{"compound": "IrNiAgF6", "space_group": "P-31c", "method": "r2SCAN+U", "V/N [A^3/atom]": 14.2}
{"compound": "C4H12Cu3Mo2N2O10", "space_group": "P-1", "method": "r2SCAN+U+rVV10", "elastic stiffness C11 [GPa]": 76.9, "elastic stiffness C12 [GPa]": 43.6, "elastic stiffness C13 [GPa]": 39.5, "elastic stiffness C22 [GPa]": 89.0, "elastic stiffness C23 [GPa]": 32.1, "elastic stiffness C33 [GPa]": 109}
{"compound": "Ag3AsS4", "space_group": "Pmn2_1", "method": "DFT (r2SCAN)", "average net Bader charge per Ag atom [e]": 0.46, "average net Bader charge per As atom [e]": 1.16, "average net Bader charge per S atom [e]": -0.64}
{"compound": "Ti5GeSb2", "space_group": "I4/mcm", "method": "DFT (r2SCAN)", "ε′(633 nm)": 1.3, "imaginary part of the dielectric constant at a wavelength of 633 nm": 14}
{"compound": "InRb2Br3", "space_group": "C2/c", "method": "r2SCAN+rVV10", "principal EFG component V_zz at the Rb site [×10²¹ V/m²]": -1.59, "rubidium electric field gradient (EFG) asymmetry parameter": 0.90, "Rb NQCC (absolute value) [MHz]": 5.12, "highest zero-field quadrupole resonance frequency of the Rb nuclei [MHz]": 2.88, "principal EFG component V_zz at the In site [×10²¹ V/m²]": -6.74, "indium electric field gradient (EFG) asymmetry parameter": 0.04}
{"compound": "Cd11Pr", "space_group": "Pm-3m", "method": "DFT (r2SCAN)", "avg. Bader vol. (Pr) [Å³]": 24.5, "avg. Bader vol. (Cd) [Å³]": 22.5}
{"compound": "Zr3FeIr2Ga2Al", "space_group": "Cm", "system": "193Ir Mössbauer spectrum", "method": "DFT (r2SCAN)", "average isomer shift relative to Ir metal [mm/s]": 1.28}
{"compound": "Zn2MgSc3", "space_group": "P4/mmm", "method": "DFT (r2SCAN)", "elastic stiffness C11 [GPa]": 106, "elastic stiffness C12 [GPa]": 47.4, "elastic stiffness C13 [GPa]": 56.7, "elastic stiffness C33 [GPa]": 73.1, "elastic stiffness C44 [GPa]": 68.7, "elastic stiffness C66 [GPa]": 54.3}
{"compound": "NbNd3O7", "space_group": "Cmcm", "method": "DFT (r2SCAN)", "avg. Bader vol. (Nd) [Å³]": 16.5, "avg. Bader vol. (Nb) [Å³]": 8.8, "avg. Bader vol. (O) [Å³]": 14.2}
{"compound": "FrSbO3", "space_group": "R-3", "method": "r2SCAN+rVV10", "heat of formation [eV/atom]": -1.73}
{"compound": "C13H18Cl2FeN4O", "space_group": "P1", "method": "hybrid DFT (HSE06)", "calculated minimum direct band gap [eV]": 3.08}
{"compound": "Bi4RuI2", "space_group": "I4/m", "method": "r2SCAN+rVV10", "B [GPa]": 17.4}